When a neutral La-site vacancy in monoclinic La2NiZnO6 in C2/m (calculated in a cell of 40 atoms) is calculated with MS-PBEl (remark: doubtful), the net spin magnetization integrated over the cell is 3.001 Bohr magnetons. We ran r²SCAN+rVV10 on Ga substituting for Ge in Zr2TiGeO8 in I-4 (1 in 4) and found that its net spin magnetization integrated over the cell is 1 Bohr magnetons and its largest atomic spin magnetic moment is 0.093 Bohr magnetons. When a Bi dopant on a Se site (site 2 of 3) in trigonal HfPt2S3Se3 in P3m1 (site fraction 1/12) is calculated with r²SCAN+D3(BJ) (remark: doubtful: the moment doesn't fit the electron count, so bands are partly filled on this k-mesh), the net spin magnetization integrated over the cell is 0.777 Bohr magnetons and the largest atomic spin magnetic moment is 0.235 Bohr magnetons. When a Sn dopant on a Mn site in cubic MnAl in Pm-3m (site fraction 1/16) is calculated with DFT-PBEsol (remark: doubtful), the net spin magnetization integrated over the cell is 25.39 Bohr magnetons.